Simulation summary

Experiment gives ScNi2Si2 (I4/mmm) a = 3.806, c = 9.579 Å (tetragonal). We ran PBEsol on ScNi2Si2 [I4/mmm] and found that its lattice constant a is 3.7685 Å and its lattice constant c is 9.5346 Å.
We ran r2SCAN on r2SCAN+rVV10 geometries on a Cl atom (in Cl3Si; bonded to Si) of reacted SiCl4 (split into Cl3Si (on Si and Ti) and Cl (on Ti)) on TiSi2(001) (Strukturbericht C54, clean surface) (θ = 0.64 nm⁻²) (remark: the thin slab distorts; the surface is metastable, as it has a lower form; other products may be lower) and found that its Bader charge of Cl (ground state) is -0.74 e, its Bader charge of Cl (with the core hole, counting its charge) is -0.08 e and its adsorbate's gain of Bader electrons with the core hole (which overstates the charge transfer) is 0.61.
We ran scalar-relativistic LDA on the Be–Sc pair (neutral atoms, isolated) (energies in the center-of-mass system, collision at zero impact parameter, lowest state found) (remark: not checked against measurements) and found that its distance of closest approach (at 1 eV) is 1.711 Å, its distance of closest approach (at 3 eV) is 1.485 Å, its distance of closest approach (at 10 eV) is 1.166 Å, its distance of closest approach (at 30 eV) is 0.932 Å, its distance of closest approach (at 100 eV) is 0.684 Å and its distance of closest approach (at 300 eV) is 0.4576 Å.
When the As_{Si}–As_{Si} pair in alpha-quartz SiO2 (charge +1, spin 1/2, about C1 symmetry, nucleus: O with 1 Si at 1.64 Å and 1 As at 1.72 Å, 1.72 Å from the atom with the most spin) is calculated with DD-PBE0 on HSE06 geometries (remark: this charge is never the stable one), the isotropic ¹⁷O hyperfine coupling a is -78.2 MHz, the axial ¹⁷O hyperfine coupling b (A∥ = a + 2b) is -8.17 MHz, the quadrupole coupling eQVzz/h of ¹⁷O is -8.42 MHz and the net spin on the atom (in its Voronoi cell) is 0.046 electrons.
We ran PBEsol on the band of the Al-O stretch of OH bonded to Al (the highest in wavenumber of 3 such; one mode per cell) on amorphous Al2O3 surface model (OH coverage = 7.2 nm⁻²) (slab model with a cell area of 1.1 nm²) (remark: one small patch, and a learned potential made the glass) and found that its mean length of the stretching bonds is 1.727 Å.
We ran r²SCAN on boron-doped GaN, hexagonal BN-like polymorph with planarity enforced, 2.08% cation-site doping (0 GPa, Ga47BN48 quasirandom supercell, single configuration) (remark: not checked against measurements) and found that its lattice constant a is 3.276 Å and its lattice constant c is 4.828 Å.
When vacant O site in amorphous InGaZnO4 (3 K/ps quench) (number of atoms: 168, sample index: 4) is calculated with r²SCAN (remark: a learned potential made the glass; not checked against measurements), the mean energy over all O sites, relative to the most stable form found (charge +2, each only locally relaxed) is 2.03 eV and the standard deviation of the energy over all O sites (charge +2, each only locally relaxed) is 0.67 eV.
We ran transition-state theory on r2SCAN+rVV10 (no better than guessing on published processes) on the initial uptake of MoCl5 after the inhibitor acetic acid (100 Pa; a layer with a one-molecule gap in each cell wherever it stays) on native copper oxide, modeled as Cu2O(100) with 5.6 bridging OH groups per nm², versus amorphous SiO2 with 4.1 OH groups per nm² (precursor pressure at the surface 10 Pa) (remark: this method missed its lab check on sticking probabilities; first steps on ideal surfaces, not a film's selectivity; one patch of a glass that a learned potential made; the slab has a lower form; this approach missed its lab check on selectivity; uptake on oxidised Cu may be too high) and found that its log10 of the uptake rate on oxidised Cu over that on SiO2 (250 °C) is 6.4.
When a Ga atom (bonded to 4 O; 3.56 Å from the defect) at interstitial H (charge -1; as a hydroxyl; nearest metals In at 2.7 Å, In at 2.7 Å, Ga at 2.9 Å, In at 3.0 Å and In at 3.0 Å) in a-InGaO (In:Ga = 1:1) is calculated with LAK on r2SCAN geometries (remark: such values missed their lab check; a learned potential made the glass; metals trap two of the electrons, and in HSE06 such forms are almost never as stable as charge +1), the quadrupole coupling C_Q of ⁷¹Ga is -15.4 MHz.
When a Cl atom (bonded to Mo; one of 2 alike) of intact adsorbed MoOCl4 on Ru(0001)-(2×2) with 0.25 ML of O in hcp sites (θ = 0.99 nm⁻²) is calculated with r2SCAN on r2SCAN+rVV10 geometries (remark: at best metastable, as a reacted form is lower), the Bader charge of Cl (ground state) is -0.47 e, the Bader charge of Cl (with the core hole, counting its charge) is 0.06 e, the adsorbate's gain of Bader electrons with the core hole (which overstates the charge transfer) is 0.72 and the range of the initial-state Cl 2p3/2 shifts over the like atoms (highest less lowest) is 0.07 eV.
We ran LDA on r2SCAN+rVV10 geometries on a tetragonal P4mm PbTiO3(001) ferroelectric capacitor with Ag(001) electrodes under short-circuit boundary conditions (17 cation planes thick, ending in TiO2, fcc Ag strained to fit the film, abrupt single-domain model) (remark: the same calculation in r2SCAN+rVV10 missed its lab check; the electrode is strained by up to 5.0%; carriers spilled into the film in r2SCAN+rVV10, so barriers and fields reflect a pinned band edge, not the interface; includes any change in the interface's bonding) and found that its change in the electron barrier on polarization switching (pointing away from the electrode minus toward it) is 1.04 eV.
We ran scalar-relativistic MP2 on the Li–Mg pair (neutral atoms, isolated) (lowest electronic state found, classical scattering, repulsive part of the potential, vs. center-of-mass energy) (remark: not checked against measurements) and found that its momentum-transfer cross section (at 100 eV) is 1.31 Å², its momentum-transfer cross section (at 300 eV) is 0.594 Å², its momentum-transfer cross section (at 1000 eV) is 0.184 Å² and its momentum-transfer cross section (at 3000 eV) is 0.0557 Å².